Computed values

We ran r2SCAN+rVV10 on one copper atom on free-standing monolayer 1H-MoS2 with one molybdenum vacancy (adsorbed state, 80-atom supercell of the sheet) and found that its HOMO level, with the atom-side vacuum level as zero is -5.68 eV and its lowest unoccupied level relative to vacuum on the atom side is -5.30 eV.
When the reaction O-H* + MoO2Cl2 → O-MoO2Cl* + HCl at a full inhibitor layer of benzotriazole (bound by benzotriazole + OH* → C6H4N3* + H2O; 2.1 per nm²) on amorphous SiO2 surface with an OH density of 4.1 nm⁻² (1.45 nm² surface unit cell, gas-phase pressure of 10 Pa) is calculated with transition-state theory on rev-vdW-DF2//r2SCAN+rVV10 (remark: not checked against measurements; one patch of a glass that a learned potential made; the slab has a lower form; with estimated vibrations), the E_a(from adsorbed state, 400 °C) in the Arrhenius rate law is 1.32 eV, the log k (base 10, k in s⁻¹) for the surface reaction from the adsorbed state at 400 °C is 3.4, the log10 of the reverse rate constant in s⁻¹ at 400 °C is 10.2, the E_a for desorption of the gaseous product (Arrhenius, 400 °C) is 0.38 eV, the lg(k_des/s⁻¹) for gaseous product desorption, T = 400 °C is 12.3 and the decadic logarithm of the reaction probability per incident molecule at 400 °C is -7.0.
We ran r2SCAN+rVV10 with PBEsol's Born charges and ε∞ on TiO2 (anatase) ((100) film at +3% biaxial strain, space group Imma, the ideal anatase cell's axes, single domain at 0 K and fixed strain) (remark: this method missed its lab check) and found that its large-signal ε_r (E ⊥ film plane, ±1 MV/cm) is 45.7, its through-thickness polarization induced by a 1 MV/cm field is 3.96 μC cm⁻² and its electrostatic energy density stored at 1 MV/cm along the film normal is 1.98 J/cm³.
When gaseous Zn(allyl)⁺ (cation of: (allyl)zinc) is calculated with ωB97M-V//ωB97X-D3(BJ), the ground-state spin multiplicity (2S + 1) is 1.
We ran r2SCAN on the (111) CTB centred on a cation layer in ScN (Fm-3m, cubic) (remark: not checked against measurements) and found that its fault energy per unit area is 957 mJ/m².
We ran r2SCAN+rVV10//rev-vdW-DF2 on C2H2* ⟶ CHC* + H* at the Al-terminated (110) facet of γ-phase TiAl (remark: not checked against measurements; the slab's lower magnetic state isn't used) and found that its reaction energy at infinite separation of the adsorbed species is -0.37 eV.
When iPr-dad adsorbed on Si-terminated CoSi2(111) (iPr-dad: 1,4-diisopropyl-1,4-diazabutadiene) is calculated with rev-vdW-DF2, the minimum adsorbate–surface N–Si distance is 1.81 Å, the minimum adsorbate–surface N–Co distance is 2.17 Å, the maximum C–C bond distance in the adsorbate is 1.53 Å and the longest carbon-nitrogen bond length in the adsorbate is 1.51 Å.
We ran ωB97M-V/SMD//B3LYP-D4 with no outer waters on the aqueous conversion of [Co(S2O3)(H2O)5] (octahedral, quartet, ligand bound by 1 S) to [Co(S2O3)(H2O)4] (octahedral, quartet, ligand bound by 1 S and 1 sulfuryl O) (balanced by liquid water; ligand, in any protonation state: thiosulfate) (remark: not checked against measurements) and found that its standard-state Gibbs free energy change (25 °C) is -0.3 kJ mol⁻¹.
We ran PBEsol on w-GaN with 12.5% Hf and 4.17% compensating vacancies on the cation sublattice (0 GPa, Ga40Hf6N48 quasirandom supercell, single configuration) (remark: not checked against measurements) and found that its cell parameter a is 3.241 Å and its c-axis lattice parameter is 5.164 Å.
We ran PBE0-D3(BJ)//ωB97X-D3(BJ) on gaseous MoH6 (name: molybdenum hexahydride) (remark: not checked against measurements) and found that its vertical ionisation energy (VIE) is 10.55 eV, its adiabatic ionization potential with rearrangement of the cation is 7.53 eV, its electron affinity (vertical) is 0.75 eV, its adiabatic electron affinity (AEA) is 1.45 eV and its anion VDE is 2.59 eV.
When Cu_Ni at the Σ3 (111)[1-10] STGB in CsCl-type NiAl (one solute per 0.57 nm² of boundary area) is calculated with PBEsol (remark: not checked against measurements), the change in ideal work of separation per segregant atom, Rice-Wang thermodynamic model, segregant at its most favourable site on either fracture surface (negative if embrittling) is -0.47 eV.
We ran ωB97M-V//ωB97X-D3(BJ) on gaseous NEt2 (name: diethylaminyl radical) and found that its N 2p character of the added electron's orbital in the geometry-optimised anion is 75 %, its H 1s character of the added electron's orbital in the geometry-optimised anion is 22 % and its excess-electron orbital RMS radius (optimised anion) is 1.6 Å.